r2SCAN predicts that Sb substituting for In (site 3 of 3) in Pt3In2 (P63/mmc) (1 in 16) has a density of states within about 0.4 eV of the Fermi level of 0.235 states/eV per atom.